rev-vdW-DF2 predicts that Rh_Si in C54-TiSi2(131) (Si/Ti termination, site depth 2.8 Å) (cell edges a₀ < b₀ < c₀) has a Rh height above the topmost atoms of the clean surface of -2.71 angstrom, a Rh displacement from the ideal lattice site of 0.15 angstrom, a nearest Rh–Si separation of 2.47 angstrom, a nearest Rh–Ti separation of 2.59 angstrom, a partial charge on Rh from Bader analysis of -1.03 e and a maximum host-atom displacement Δr_max of 0.23 angstrom.

rev-vdW-DF2 predicts that the band of the Si-O stretch of OH bonded to Si (one mode per cell) at the reacting site after the step O-HfCl(OH)2* + H2O → O-Hf(OH)3* + HCl (earlier: HfCl4 binds at O-H and loses Cl as HCl, then H2O replaces the grafted group's Cl with OH, releasing HCl (twice)) on α-cristobalite SiO2(101) with 4.9 single silanols per nm² (1.6 nm² cell) (remark: the product may have lower forms) has a ⟨d⟩ of the stretching bonds of 1.630 angstrom.

a mean-field microkinetic model on rev-vdW-DF2 (worse than guessing on published processes) gives thermal ALD of ZrSi2 on Si-terminated ZrSi2(021) (axes c < a < b) from ZrCl4, then SiCl4, then H2 (doses: 10 Pa for 2 s then 100 Pa for 10 s then 100 Pa for 10 s, with 5 s purges) (remark: this model missed its lab check; some by-products' volatility is assumed; no growth of ZrSi2, with solid ZrCl3 favoured; that may be false, as this functional puts deposition too far uphill) a net growth per cycle (GPC) of Si at 200 °C of 0.00 atoms/nm² and a net growth per cycle (GPC) of Zr at 200 °C of 0.00 atoms/nm².

r2SCAN ΔSCF on r2SCAN+rVV10 geometries gives a C atom (in C5HF6O2; bonded to O and 2 C; one of 2 alike) of reacted hexafluoroacetylacetone (enol) (split into C5HF6O2 (on Zn) and H (on O)) on hydroxylated wurtzite-phase ZnO(10-10) carrying 3.0 terminal and 3.0 bridging OH with 3.0 co-adsorbed H2O per nm² (surface concentration Γ = 0.75 nm⁻²) (remark: not checked against measurements; other products may be lower; less sure, as electrons probably drifted into a level that the hole pulls down) a core-level C 1s binding-energy shift (relative to C bonded to O and 2 C in gaseous Hhfac, a mean over 2 such atoms) of -2.20 eV and a final-state (screening) part of the C 1s shift (relative to C bonded to O and 2 C in gaseous Hhfac, a mean over 2 such atoms) of -1.39 eV.

rev-vdW-DF2 gives the loss of one H atom from adsorbed CH3CHCH2 to the Ir(211) surface, leaving CH2CHCH2* and H*, at a CO precoverage of 7.3 per nm² (supercell area of 1.09 nm²) (remark: this method missed its lab check on clean surfaces' barriers; the layer has a lower arrangement that the search missed; the barrier may be too high, as the path starts above the reactants' lowest state; the layer rearranges into a higher form than its reference, and a lower one may exist; any barrier to entering the layer is left out) a TS energy vs. gas-phase reactant of -1.04 eV.

r2SCAN meta-GGA predicts that Si-site Co at the Σ11 symmetric tilt grain boundary with (113) boundary plane and [1-10] tilt axis in fluorite NiSi2 (substitutional at the most compressed Si site, one solute per 0.72 nm²) (remark: not checked against measurements) has a segregation energy E_seg (zero: solute substituting in bulk NiSi2, negative: bound) of 0.32 eV.

harmonic transition-state theory on r2SCAN+rVV10//rev-vdW-DF2 gives the reaction CH3CH(CH3)OH* → CH3CH(CH2)OH* + H* on Mo(110) precovered with 3.6 PF3 per nm² (1.12 nm² cell) (remark: the same calculation in rev-vdW-DF2 missed its lab check on clean surfaces' barriers; any barrier to entering the layer is left out; may be too fast, as any rise to the separated fragments isn't counted) a log10 of the reactive sticking coefficient at 300 °C, neglecting site blocking by the layer of 0.0.

HSE06 hybrid DFT gives the (Au_Si–B_Si) defect complex in silicon (spin-polarized, total moment 1 μB at charge state +1 and 2 μB at charge state 0) (remark: the spin is unsure; such energies were too low in their lab check) a vertical emission energy for radiative capture of an electron by the defect in charge state +1 of 0.79 eV, a vertical defect-to-conduction-band transition energy, initial charge 0 of 0.97 eV, a vertical luminescence energy for valence-band hole capture, initial defect charge 0 of 0.17 eV and a vertical photoionisation energy for hole release from charge state +1 of 0.35 eV.

HSE06 ΔSCF gives an O atom (bonded to 3 Hf at 2.02 to 2.25 Å; 2.3 Å from the defect's centre; 3.3 Å into the amorphous HfO2 from the SiO2/HfO2 interface nearest the channel's upper face) at an O vacancy (charge +2; 2.7 Å into the amorphous HfO2 from the SiO2/HfO2 interface nearest the channel's upper face) in a stack of HfO2/SiO2 on Si(001) (remark: atoms' shifts narrowly missed their lab check; one small model of the interface; a final state kept from drawing electrons into an empty level; includes this model's interface dipole) a shift in the oxygen 1s binding energy from its average in the interior of the amorphous SiO2 on the channel's upper face in the structure without the defect of -0.75 eV.

r2SCAN meta-GGA predicts that an O atom (bonded to 3 In; 3.77 Å from the defect) at an O vacancy (charge 0; the missing O was bonded to 3 In and 1 Ga; nearest metals In at 1.7 Å, In at 2.0 Å, Ga at 2.4 Å, In at 2.7 Å and In at 3.6 Å) in indium gallium oxide (amorphous, 3 In per 1 Ga) (remark: such values missed their lab check; a learned potential made the glass) has a NQCC C_Q for ¹⁷O of 4.66 MHz and an EFG asymmetry parameter η of 0.61.

DFT (PBEsol) predicts that randomly placed Nb atoms on Al sites in NiAl (Pm-3m) (2.8 per 100 lattice sites, or 6% of the Al sites, begun with parallel moments) has a ρ_calc of 6.24 g/cm^3 and a ΔV/V_0 vs. the defect-free crystal with equal site count (uncertainty ≥ 0.5 percentage points) of 1.9 %.

r2SCAN-D4/SMD//B3LYP-D4 with 12 explicit outer waters predicts that the uptake of one C4H7NO4 molecule by [Zr(OH)4(H2O)2](aq) to produce [Zr(C4H5NO4)(OH)2(H2O)2](aq) with loss of 2 H2O (ligand, in any protonation state: iminodiacetate) (remark: not checked against measurements, and ωB97M-V/SMD's mean absolute error on binding constants is 2.5 log units) has a decimal logarithm of the equilibrium constant K at 25 °C of 9.1.

DD-PBE0 on HSE06 geometries predicts that the Cd_Zr defect in monoclinic zirconia (P2_1/c, #14) (charge -1, spin 1/2, about C1 symmetry, nucleus: Zr with 7 O at 2.10 to 2.17 Å, 2.1 Å from the atom with the most spin) (remark: this charge is never the stable one) has an e²qQ/h (⁹¹Zr) of -37.0 MHz and a N↑ − N↓ in the atom's Voronoi cell of -0.018 electrons.

HISS predicts that the N_O defect in a-In-Ga-Zn-O with a cation ratio of In:Ga:Zn = 2:1:3 (at a host O position coordinated by Ga (1.86 Å), Zn (1.95 Å) and Ga (1.95 Å) before substitution) (remark: a learned potential made the glass; not checked against measurements, and a related check on crystals missed; one site in one model) has a (1+/1−) charge transition level below the CBM of 0.81 eV and a (1+/1−) charge transition level above the VBM of 2.31 eV.

r2SCAN meta-GGA gives an In atom (bonded to 6 O; 3.72 Å from the defect) at an O vacancy (charge +2; the missing O was bonded to 3 In and 1 Zn; nearest metals Zn at 2.1 Å, In at 2.5 Å, In at 2.6 Å, In at 2.8 Å and Zn at 3.1 Å) in amorphous phase of In-Ga-Zn-O with 5:1:3 cation stoichiometry (remark: such values missed their lab check, which had only other elements; a learned potential made the glass; includes a lasting rearrangement of the glass) an indium-115 quadrupolar coupling C_Q of -242 MHz and an EFG asymmetry parameter η of 0.18.

rev-vdW-DF2//r2SCAN+rVV10 predicts that the reaction Mg* + F* + CH4(g) → Mg(CH3)* + HF(g) at a top Mg atom (originally bonded to 3 O and 3 F) on fluorinated MgO(111), with 13.1 F per nm² (1.22 nm² supercell) (remark: not checked against measurements) has a ligand uptake energy (negative = exothermic) of 3.08 eV.

r2SCAN on HSE06 geometries gives the (Ca_Al–Hf_Al) defect complex in aluminum nitride (charge -1, spin 1/2, about C1 symmetry, nucleus: Al with 4 N at 1.81 to 1.90 Å, 3.29 Å from the atom with the most spin) (remark: the isotropic part lacks core polarization) an isotropic ²⁷Al HFCC of 35.9 MHz and a ²⁷Al dipolar hyperfine coupling b (A_∥ = a_iso + 2b) of 1.67 MHz.

r2SCAN meta-GGA predicts that Li on Al's site in InAl7N8 (Cm) (an ordered alloy, on the 2a site with 4 N neighbours at a mean 1.91 Å) (remark: a lower state may be missing; the spin is unsure) has a N_unpaired (q = -1) of 1 and a N_unpaired (q = -2) of 0.0.

r2SCAN with a full core hole predicts that an O atom (neighbours Ga at 1.88 Å (which has 4 O), Ga at 1.93 Å (4 O), Ga at 1.94 Å (5 O); 2.36 Å from the defect) at an O vacancy (charge 0; the missing O was bonded to 3 Ga; nearest metals Ga at 1.5 Å, Ga at 1.6 Å, Ga at 2.1 Å, Ga at 3.2 Å and Ga at 3.4 Å) in amorphous form of Ga2O3 (1 eV smearing, energy calibration from the experimental ZnO peak position) (remark: such values missed their lab check; a learned potential made the glass) has an onset energy of the oxygen K-edge NEXAFS spectrum at the 0.25 Mb level of 532.06 eV, an O K-edge XAS centroid (528–548 eV) of 538.76 eV, an O K-edge XAS peak position (1st of 4 peaks) of 534.8 eV, an O K-edge XAS peak position (peak 2 of 4) of 536.2 eV, an oxygen K-edge NEXAFS peak position (3rd peak out of 4) of 538.0 eV and a location of the 4th of 4 maxima in the O K-edge absorption cross-section of 540.2 eV.

r2SCAN+rVV10 gives the band of the W-O stretch of O bonded to three Hf and W (mixed with the symmetric Hf-O stretch of O bonded to three Hf and W; one mode per cell) at the reacting site after the step O-H* + WF6 → O-WF5* + HF on hydroxylated monoclinic HfO2(-111), with 2.3 terminal OH and 2.3 bridging OH per nm² (1.3 nm² cell) (remark: such values missed their lab check in r2SCAN+rVV10; other bonds also changed, which the equation doesn't show; the product may have lower forms) a harmonic wavenumber of 621 1/cm and a harmonic vibrational frequency upon H-to-D isotopic substitution of 621 1/cm.

r2SCAN+rVV10//rev-vdW-DF2 predicts that the sublimation 1/2 Ti2(C7H12N3)4(NtBu)2(s) → TiC18H33N7(g) (C7H12N3 has SMILES C1CN=C2[N-]CCCN2C1) (crystal type: molecular, space group: Pbca, formula units per cell: 4) (remark: the same calculation in rev-vdW-DF2 missed its lab check on differences between like compounds) has an electronic energy change on sublimation (no vibrational terms) of 213.4 kJ mol⁻¹ and a sublimation enthalpy at 298 K, estimated as the static lattice energy magnitude minus 2RT of 208.4 kJ mol⁻¹.

B3LYP-D4/C-PCM predicts that the intermediate in the aqueous cleavage of the Ti-N bond of Ti(OH)3-NHTi(OH)3 (a cluster model of the oxidised surface of a nitride of Ti) by Cl⁻ (3 further explicit waters, etchant at 1 mol/L, a path on which the metal first binds the new group; at this point: with the bond whole and a new group other than water on the metal) has a distance between the central Ti and the leaving N of 2.117 angstrom, a Ti–Cl bond distance (new bond) of 2.444 angstrom and an angle subtended at the central atom by the added group and the leaving group of 142 °.

DLPNO-CCSD(T)/CBS//B3LYP-D4 plus ωB97M-V/SMD solvation with no outer waters gives the aqueous-phase ligand exchange [Au(C2H3O2)(H2O)] + C2H3O2⁻ ⇌ [Au(C2H3O2)2]⁻ + H2O (ligand, in any protonation state: acetate) (remark: the same calculation in ωB97M-V/SMD missed its lab check; the method's mean absolute error on like measurements is 9.5 log units) a log stability constant (log₁₀ K) at 25 °C of 8.0.

transition-state theory on rev-vdW-DF2//r2SCAN+rVV10 gives the ligand transfer F* + SiCl2(CH3)2 → Cl* + SiFCl(CH3)2, which hands Cl to a top Hf atom (originally bonded to 6 F) on HfF4 (-111) surface (1.78 nm² supercell) (remark: r2SCAN+rVV10 missed its lab check on barriers) a base-10 logarithm of the forward rate per unoccupied site in s⁻¹, from the gas at 1 Torr, 150 °C of -2.9, a base-10 logarithm of the forward rate per unoccupied site in s⁻¹, from the gas at 1 Torr, 250 °C of -2.5, a base-10 logarithm of the forward rate per unoccupied site in s⁻¹, from the gas at 1 Torr, 350 °C of -2.2, a log10 of the unimolecular rate constant in s⁻¹ at 150 °C, adsorbed state to transition state of 5.9, a log10 of the unimolecular rate constant in s⁻¹ at 250 °C, adsorbed state to transition state of 7.1 and a log10 of the unimolecular rate constant in s⁻¹ at 350 °C, adsorbed state to transition state of 7.9.